Calculated properties

With LAK with a full core hole on r2SCAN geometries, we obtain for an O atom (neighbours Zn at 1.97 Å (which has 5 O), In at 2.06 Å (5 O), In at 2.06 Å (5 O)) in amorphous InGaZnO4 with a low mass density of 5.24 g cm⁻³ (quenched structure 2, no defects, broadening of 1 eV, energy axis shifted so the ZnO peak matches experiment) (remark: such values missed their lab check; a learned potential made the glass) a X-ray absorption onset E_onset at the O K edge (0.25 Mb criterion) of 531.07 eV, a center of mass of the O K-edge XAS spectrum between 528 and 548 eV of 538.31 eV, an energy of the 1st of 3 peaks in the oxygen K-edge X-ray absorption spectrum of 533.5 eV, an E_peak (O K-edge XAS, 2nd of 3 peaks) of 540.4 eV and an E_peak (O K-edge absorption, peak 3 of 3) of 545.3 eV.